According to ωB97M-V//ωB97X-D3(BJ), the gas-phase protolysis Pt(acac)2 + CH3CH(CH3)OH → Pt(CH3CH(CH3)O)(acac) + Hacac (Hacac: acetylacetone (enol), acac: acetylacetonate) has an Eckart tunnelling correction κ for the highest-energy TS at 100 °C of 1, an Eckart tunnelling correction κ for the highest-energy TS at 200 °C of 1, an Eckart tunnelling correction κ for the highest-energy TS at 300 °C of 1 and an Eckart tunnelling correction κ for the highest-energy TS at 400 °C of 1.
At the ωB97M-V//ωB97X-D3(BJ) level, the gas-phase abstraction by NH₂ from Ir(EtCp)(CO)2, giving Ir(cyclo[C(CHCH₃)CHCHCHCH])(CO)₂ and NH₃ shows an Eckart tunnelling correction κ for the highest-energy TS at 100 °C of 6.4, an Eckart tunnelling correction κ for the highest-energy TS at 200 °C of 3.2, an Eckart tunnelling correction κ for the highest-energy TS at 300 °C of 2.2 and an Eckart tunnelling correction κ for the highest-energy TS at 400 °C of 1.8.